DFT results

According to r2SCAN, for the best-conducting or the mean polarisation, sodium zinc germanide (Na2ZnGe3) (No. 8) (remark: above a zero of ε1 at 1.01 eV that is too damped to count) has an energy of the lowest plasmon for the best-conducting or the mean polarisation of 13.62 eV. According to r2SCAN, for the best-conducting or the mean polarisation, Zr2PtSi2 (C2/m) (remark: above a zero of ε1 at 1.07 eV that is too damped to count) has an energy of the lowest plasmon for the best-conducting or the mean polarisation of 18.67 eV.